kröhnkite-type Na2Cd(SO4)2·2H2O was studied in r2SCAN, where its electron occupation of the 2p subshell per oxygen atom equals 5.0 and its VBM-referenced center of mass of the occupied O 2p partial DOS equals -2.97 eV.
Within r2SCAN+U, UBe2RbCl8 (R-3) is found to have an electron occupation of the 4p subshell per rubidium atom of 6.0, a VBM-referenced center of mass of the occupied Rb 4p partial DOS of -10.55 eV, an electron occupation of the 6d subshell per uranium atom of 1.5, an electron occupation of the 5f subshell per uranium atom of 3.2, a VBM-referenced center of mass of the occupied U 5f partial DOS of -0.06 eV and an electron occupation of the 3p subshell per chlorine atom of 5.4.
Within r2SCAN, Hg2CuTi-type GaCrFe2 is found to have an electron occupation of the 4p subshell per gallium atom of 2.8 and a normalized first moment of the occupied Ga 4p projected density of states about EF of -3.46 eV.
HfCuGeAs (P4/nmm) was studied in r2SCAN, where its electron occupation of the 5d subshell per hafnium atom equals 3.2, its normalized first moment of the occupied Hf 5d projected density of states about EF equals -3.46 eV, its electron occupation of the 3d subshell per copper atom equals 9.7, its normalized first moment of the occupied Cu 3d projected density of states about EF equals -3.82 eV, its electron occupation of the 4s subshell per germanium atom equals 1.3 and its normalized first moment of the occupied Ge 4s projected density of states about EF equals -9.19 eV.
HfZrNi2Cu2In2 (P-4m2) was studied in r2SCAN, where its electron occupation of the 5d subshell per hafnium atom equals 3.3, its normalized first moment of the occupied Hf 5d projected density of states about EF equals -2.56 eV, its electron occupation of the 4d subshell per zirconium atom equals 3.3, its normalized first moment of the occupied Zr 4d projected density of states about EF equals -2.36 eV, its electron occupation of the 3d subshell per nickel atom equals 8.9 and its normalized first moment of the occupied Ni 3d projected density of states about EF equals -1.79 eV.
PuSrLiSe3 (P21/m) was studied in r2SCAN+rVV10, where its electron occupation of the 6d subshell per plutonium atom equals 2.1, its electron occupation of the 5f subshell per plutonium atom equals 5.3, its VBM-referenced center of mass of the occupied Pu 5f partial DOS equals -0.88 eV, its electron occupation of the 4p subshell per selenium atom equals 4.9 and its VBM-referenced center of mass of the occupied Se 4p partial DOS equals -2.64 eV.
Within r2SCAN, InPdBa (P213) is found to have an electron occupation of the 5p subshell per indium atom of 2.4 and a normalized first moment of the occupied In 5p projected density of states about EF of -1.77 eV.
Within r2SCAN, Ni2PtSn6 (P-31m) is found to have an electron occupation of the 5p subshell per tin atom of 2.5 and a normalized first moment of the occupied Sn 5p projected density of states about EF of -2.99 eV.
Within r2SCAN, Cu3MnZr4 (P4/mmm) is found to have an electron occupation of the 4d subshell per zirconium atom of 3.2, a normalized first moment of the occupied Zr 4d projected density of states about EF of -1.99 eV, an electron occupation of the 3d subshell per manganese atom of 5.6, a normalized first moment of the occupied Mn 3d projected density of states about EF of -2.70 eV, an electron occupation of the 3d subshell per copper atom of 9.6 and a normalized first moment of the occupied Cu 3d projected density of states about EF of -3.38 eV.
Ca2LaAg9 (R-3m) was studied in r2SCAN, where its electron occupation of the 5d subshell per lanthanum atom equals 2.3, its normalized first moment of the occupied La 5d projected density of states about EF equals -2.16 eV, its electron occupation of the 4f subshell per lanthanum atom equals 0.1, its normalized first moment of the occupied La 4f projected density of states about EF equals -2.15 eV, its electron occupation of the 4d subshell per silver atom equals 9.9 and its normalized first moment of the occupied Ag 4d projected density of states about EF equals -5.00 eV.
Within r2SCAN+rVV10, InCaBaN (Cmcm) is found to have an electron occupation of the 2p subshell per nitrogen atom of 4.8 and a normalized first moment of the occupied N 2p projected density of states about EF of -1.16 eV.
Within r2SCAN, AuPd8Fe2 (C2/m) is found to have an electron occupation of the 3d subshell per iron atom of 6.3, a normalized first moment of the occupied Fe 3d projected density of states about EF of -4.03 eV, an electron occupation of the 4d subshell per palladium atom of 9.3, a normalized first moment of the occupied Pd 4d projected density of states about EF of -2.76 eV, an electron occupation of the 5d subshell per gold atom of 9.7 and a normalized first moment of the occupied Au 5d projected density of states about EF of -4.21 eV.
Within r2SCAN, Y4CS (P2/m) is found to have an electron occupation of the 4d subshell per yttrium atom of 2.0, a normalized first moment of the occupied Y 4d projected density of states about EF of -1.98 eV, an electron occupation of the 2p subshell per carbon atom of 3.3, a normalized first moment of the occupied C 2p projected density of states about EF of -2.30 eV, an electron occupation of the 3p subshell per sulfur atom of 4.6 and a normalized first moment of the occupied S 3p projected density of states about EF of -5.12 eV.
PaCd2Cs3O6 (P-3m1) was studied in r2SCAN, where its electron occupation of the 5f subshell per protactinium atom equals 1.5, its VBM-referenced center of mass of the occupied Pa 5f partial DOS equals -1.52 eV, its electron occupation of the 2p subshell per oxygen atom equals 5.0 and its VBM-referenced center of mass of the occupied O 2p partial DOS equals -1.61 eV.
Sr8Bi3AsI4 (R-3m) was studied in r2SCAN+rVV10, where its electron occupation of the 6s subshell per bismuth atom equals 1.8, its VBM-referenced center of mass of the occupied Bi 6s partial DOS equals -9.45 eV, its electron occupation of the 6p subshell per bismuth atom equals 5.0, its VBM-referenced center of mass of the occupied Bi 6p partial DOS equals -0.80 eV, its electron occupation of the 4s subshell per arsenic atom equals 1.8 and its VBM-referenced center of mass of the occupied As 4s partial DOS equals -9.19 eV.
FeMoP (Pnma) was studied in r2SCAN, where its electron occupation of the 4d subshell per molybdenum atom equals 5.4, its normalized first moment of the occupied Mo 4d projected density of states about EF equals -3.21 eV, its electron occupation of the 3d subshell per iron atom equals 7.0, its normalized first moment of the occupied Fe 3d projected density of states about EF equals -2.13 eV, its electron occupation of the 3p subshell per phosphorus atom equals 3.5 and its normalized first moment of the occupied P 3p projected density of states about EF equals -5.79 eV.